Calculated properties

* FeNa<sub>3</sub>O<sub>4</sub> (P2/c, no. 13): r2SCAN+U mean atomic volume 11.0 Å³ per atom
* C<sub>5</sub>O<sub>3</sub>Ti<sub>8</sub> (R-3m, no. 166): r²SCAN spectral width of the hyperbolic regime 0.00 eV, mean ε2 over 800–2500 nm (interband only, no Drude term) 19
* La3Te5 (P63/mcm): r2SCAN+rVV10 C<sub>abs</sub>/V of a small sphere in water (400–700 nm) 6.8 μm²/μm³, C<sub>abs</sub>/V of a small sphere in water (700–1350 nm) 5.3 μm²/μm³
* YRh2B (P6222): r²SCAN interband part of Im ε(ω) at a photon energy of 0.5 eV 68, interband part of Im ε(ω) at a photon energy of 0.75 eV 53, interband part of Im ε(ω) at a photon energy of 1 eV 29, interband part of Im ε(ω) at a photon energy of 1.25 eV 21, interband part of Im ε(ω) at a photon energy of 1.5 eV 19, interband part of Im ε(ω) at a photon energy of 2 eV 24
* Sr3In7Ga2 (Cmmm): r²SCAN ΔE<sub>f</sub> -0.42 eV/atom
* monoclinic RbMoBr3Cl3 (Cm, monoclinic): r2SCAN+U+rVV10 distance to the convex hull 127 meV/atom, density ρ 3.46 g/cm3
* Br<sub>2</sub>Cr<sub>2</sub>SSe (Pmm2, no. 25): r2SCAN+rVV10 distance to the convex hull 18 meV/atom, atomization energy per atom 3.70 eV/atom, density ρ 4.53 g/cm3
* Mo<sub>2</sub>Se<sub>6</sub>W (P3m1, no. 156): r2SCAN+rVV10 basal-plane hole effective mass 0.93 m0, hole mass parallel to the c-axis 2.3 m0
* CrPS<sub>4</sub> (C2/m, no. 12): r2SCAN+rVV10 electron effective mass along b 0.69 m0, electron mass parallel to the a-axis 1.0 m0, out-of-plane (⊥ ab) electron effective mass m* 14 m0
* AsPdTi (P-62m, no. 189): r²SCAN electric field gradient V<sub>zz</sub> at Ti 1.91 ×10²¹ V/m², EFG asymmetry parameter η at the Ti site 0.06, Ti NQCC (absolute value) 11.4 MHz, highest pure quadrupole resonance frequency of titanium 2.44 MHz
* AuMn<sub>2</sub>Pd<sub>2</sub> (C2/m, no. 12): r²SCAN mean atomic volume 15.3 Å³ per atom
* Ba<sub>3</sub>Ge<sub>2</sub>O<sub>8</sub>Sr (P-3m1, no. 164): r²SCAN electric field gradient V<sub>zz</sub> at Sr -6.78 ×10²¹ V/m², EFG asymmetry parameter η at the Sr site 0.00, Sr NQCC (absolute value) 50.0 MHz, highest pure quadrupole resonance frequency of strontium 8.33 MHz, electric field gradient V<sub>zz</sub> at Ge -4.90 ×10²¹ V/m², EFG asymmetry parameter η at the Ge site 0.00
* Rb2FeSnCl6 (Immm): r2SCAN+U+rVV10 a-axis hole effective mass 0.97 m0, m<sub>h</sub>* along b 1.0 m0, hole mass parallel to the c-axis 1.0 m0
* Cl<sub>5</sub>In<sub>2</sub>MnNa (Cmc2<sub>1</sub>, no. 36): r2SCAN+U+rVV10 electric field gradient V<sub>zz</sub> at Na 0.60 ×10²¹ V/m², EFG asymmetry parameter η at the Na site 0.36, Na NQCC (absolute value) 1.51 MHz, highest pure quadrupole resonance frequency of sodium 0.773 MHz, electric field gradient V<sub>zz</sub> at Mn 1.87 ×10²¹ V/m², EFG asymmetry parameter η at the Mn site 0.59
* TlSrInTe3 (Cmcm): r2SCAN+rVV10 number of 6s electrons per thallium atom in filled states 1.9, occupied Tl 6s band center relative to the valence band maximum -4.60 eV, number of 6p electrons per thallium atom in filled states 1.0, number of 5s electrons per indium atom in filled states 1.1, occupied In 5s band center relative to the valence band maximum -5.82 eV, number of 5p electrons per indium atom in filled states 1.9
* CuNi<sub>3</sub>Sb<sub>4</sub>Sr<sub>2</sub> (P-4m2, no. 115): r²SCAN elastic stiffness C11 121 GPa, elastic stiffness C12 58.2 GPa, elastic stiffness C13 59.9 GPa, elastic stiffness C33 126 GPa, elastic stiffness C44 29.5 GPa, elastic stiffness C66 35.4 GPa
* CH3OSCl (P21/c): r2SCAN+rVV10 calculated lowest direct bandgap 2.33 eV
* Al<sub>3</sub>GaLi<sub>4</sub>O<sub>8</sub> (R-3m, no. 166): r²SCAN electron effective mass m<sub>n</sub>* (density of states) 0.55 m0, effective density of states at the conduction band edge at 300 K 1e+19 per cm³, spacing of the two lowest CBs 2.26 eV, hole effective mass 2.5 m0, hole DOS effective mass 10 m0, 300 K effective density of valence-band states N<sub>V</sub> 8.5e+20 per cm³
* Al<sub>5</sub>Mg (Amm2, no. 38): r²SCAN interband part of Im ε(ω) at a photon energy of 0.5 eV 175, interband part of Im ε(ω) at a photon energy of 0.75 eV 120, interband part of Im ε(ω) at a photon energy of 1 eV 115, interband part of Im ε(ω) at a photon energy of 1.25 eV 60, interband part of Im ε(ω) at a photon energy of 1.5 eV 36, interband part of Im ε(ω) at a photon energy of 2 eV 16
* Cl<sub>6</sub>KMgSc (P-31c, no. 163): r2SCAN+rVV10 conduction-band effective mass 47.00 m0
* Ni<sub>2</sub>Ti<sub>3</sub>V (Pmma, no. 51): r²SCAN electric field gradient V<sub>zz</sub> at V 4.56 ×10²¹ V/m², EFG asymmetry parameter η at the V site 0.73, V NQCC (absolute value) 5.73 MHz, highest pure quadrupole resonance frequency of vanadium 1.16 MHz, electric field gradient V<sub>zz</sub> at Ni -1.40 ×10²¹ V/m², EFG asymmetry parameter η at the Ni site 0.43
* F<sub>5</sub>OV<sub>2</sub> (P1, no. 1): r2SCAN+U local magnetic moment on O -0.19 μ_B
* BaGdO<sub>3</sub> (R-3c, no. 167): r²SCAN wavelength of the reflectance dip 490 nm, dip reflectivity R<sub>dip</sub> 0.0 %
* KBi(NO3)Cl3 (P21/c): r2SCAN shifted to the HSE06 gap+SOC refractive index n<sub>b</sub> at 589 nm 1.91, 589 nm refractive index along an indicatrix axis inclined at 17° to a 1.95, refractive index n for 589 nm light polarised at 30° to the c axis 1.97
* AgBaPtSn<sub>2</sub> (P4/nmm, no. 129): r²SCAN ΔE<sub>f</sub> -0.67 eV/atom
* AlAu<sub>4</sub>Ga<sub>3</sub>Y<sub>2</sub> (P-4m2, no. 115): r²SCAN lightness (L*) 76, CIE 1976 a* coordinate 3, CIE 1976 b* coordinate 2, CIELAB chroma C* 4
* C<sub>6</sub>H<sub>14</sub>S<sub>2</sub>Te (P-1, no. 2): r2SCAN+rVV10 mean atomic volume 10.6 Å³ per atom
* Ga<sub>3</sub>La<sub>3</sub>Si (Imm2, no. 44): r²SCAN Ga–Si nearest-neighbor distance 2.44 Å, minimum Ga–Ga interatomic distance 2.51 Å, La–Ga nearest-neighbor distance 3.21 Å, La–Si nearest-neighbor distance 3.21 Å
* CaIn<sub>2</sub>Sc<sub>2</sub> (P4/mbm, no. 127): r²SCAN bulk resistivity times mean free path along the axis where the product is largest 34.8 ×10⁻¹⁶ Ω m²
* Ba3Ag4 (C2/m): r²SCAN Ba 5d projected DOS at the Fermi level (states/eV per Ba atom) 0.92, Ag 4d projected DOS at the Fermi level (states/eV per Ag atom) 0.028
* Ag<sub>2</sub>AuSn<sub>4</sub> (C2/m, no. 12): r²SCAN lightness (L*) 89, CIE 1976 a* coordinate 0.00, CIE 1976 b* coordinate 1, CIELAB chroma C* 1
* Bi<sub>2</sub>O<sub>3</sub> (P-3m1, no. 164): r2SCAN shifted to the HSE06 gap long-wavelength refractive index 2.69, clamped-ion dielectric permittivity ε(∞) 7.23, refractive index at 589 nm 2.92, long-wavelength Δn 0.038, double refraction for 589 nm light 0.035, photon energy hν at the 1 per micron onset of direct absorption 2.44 eV; vs lab value: Bi2O3 (monoclinic, P21/c): refractive index 2.45 (at 589 nm, only one index listed)